First-principles data

Li2PtGa (F-43m), (110) surface, 4.2 Å film by DFT (PBEsol) => mean density of states in a window of roughly ±0.2 eV centred on E_F 0.334 states/eV per atom
pyrite-type palladium diantimonide(001) slab, 13.1-Å-thick slab by DFT (PBEsol) => mean density of states in a window of roughly ±0.2 eV centred on E_F 0.347 states/eV per atom
NbScSe₄ (P2/m, no. 10), 2D sheet, 2 layers thick by DFT (r2SCAN) => mean density of states in a window of roughly ±0.2 eV centred on E_F 0.147 states/eV per atom
CuTa(112̄0) slab (R3̄m, no. 166), 8.3-Å-thick slab by RPBE (remark: doubtful) => mean density of states in a window of roughly ±0.2 eV centred on E_F 0.863 states/eV per atom
orthorhombic nickel germanide(100) slab, 5.4-Å-thick slab by DFT (PBE) => mean density of states in a window of roughly ±0.2 eV centred on E_F 0.557 states/eV per atom
Ti2CN (P4/mmm), (110) surface, 8.5 Å film by PW91 => mean density of states in a window of roughly ±0.2 eV centred on E_F 0.270 states/eV per atom
Ru2NiAl3 (Cmmm), (010) surface, 12.3 Å film by DFT (PBE) => mean density of states in a window of roughly ±0.2 eV centred on E_F 0.413 states/eV per atom
Ir2P (Fm-3m), (111) surface, 9.7 Å film by RPBE => mean density of states in a window of roughly ±0.2 eV centred on E_F 0.357 states/eV per atom
BaCuGaP2 (I-4m2) by vdW-DF-cx (remark: doubtful) => mean density of states in a window of roughly ±0.2 eV centred on E_F 0.106 states/eV per atom
Ta2AsP (Imm2), (010) surface, 10.1 Å film by DFT (r2SCAN) => mean density of states in a window of roughly ±0.2 eV centred on E_F 0.416 states/eV per atom
CuH₂(100) slab (P4₂/mnm, no. 136), 6.3-Å-thick slab by DFT (LDA) => mean density of states in a window of roughly ±0.2 eV centred on E_F 0.115 states/eV per atom
InNbScC (P6₃mc, no. 186) by DFT (PBE) => mean density of states in a window of roughly ±0.2 eV centred on E_F 0.348 states/eV per atom, G_VRH 86.09 GPa, VRH-averaged elastic modulus E 208.2 GPa, elastic modulus C11 254.6 GPa, elastic modulus C12 65.05 GPa, elastic modulus C13 53.31 GPa
Ga₆MnLa₂ (Fm3̄m, no. 225) by DFT (PBEsol) => mean density of states in a window of roughly ±0.2 eV centred on E_F 0.337 states/eV per atom, spin polarization ratio near the Fermi energy 5.36 %, G_VRH 47.79 GPa, VRH-averaged elastic modulus E 120.4 GPa, elastic modulus C11 179.4 GPa, elastic modulus C12 35.39 GPa
dicopper antimonide, (001)-oriented slab, ca. 12 Å thick by DFT (PBE) => mean density of states in a window of roughly ±0.2 eV centred on E_F 0.403 states/eV per atom
Sn₂CuAu(010) slab (Pnnm, no. 58), 7.2-Å-thick slab by DFT (LDA) => mean density of states in a window of roughly ±0.2 eV centred on E_F 0.523 states/eV per atom
B2 ScAg (Pm-3m) by PW91 => mean density of states in a window of roughly ±0.2 eV centred on E_F 0.831 states/eV per atom, ⟨v_F⟩ 4.399 10⁵ m/s
hcp magnesium metal(101̄0) slab, 22.0-Å-thick slab by PBE+D3(BJ) => mean density of states in a window of roughly ±0.2 eV centred on E_F 0.463 states/eV per atom
Sn₂TiZr(100) slab (Pmn2₁, no. 31), 6.3-Å-thick slab by DFT (r2SCAN) => mean density of states in a window of roughly ±0.2 eV centred on E_F 0.572 states/eV per atom
MoW₂GeSi₅(010) slab (Cm, no. 8), 6.8-Å-thick slab by DFT (PBEsol) => mean density of states in a window of roughly ±0.2 eV centred on E_F 0.729 states/eV per atom
Zr₆CN₅(100) slab (C2/m, no. 12), 9.7-Å-thick slab by DFT (LDA) => mean density of states in a window of roughly ±0.2 eV centred on E_F 0.366 states/eV per atom
NbTi₃N₄(112̄0) slab (R3̄m, no. 166), 6.0-Å-thick slab by DFT (LDA) => mean density of states in a window of roughly ±0.2 eV centred on E_F 0.539 states/eV per atom
TiHfN₂(010) slab (Pmmn, no. 59), 6.6-Å-thick slab by DFT (PBEsol) => mean density of states in a window of roughly ±0.2 eV centred on E_F 0.360 states/eV per atom
NbTiGeSi₃(100) slab (C2, no. 5), 6.3-Å-thick slab by DFT (r2SCAN) => mean density of states in a window of roughly ±0.2 eV centred on E_F 0.530 states/eV per atom
TiSiGe(001) slab (P2/c, no. 13), 9.0-Å-thick slab by DFT (PBE) => mean density of states in a window of roughly ±0.2 eV centred on E_F 0.562 states/eV per atom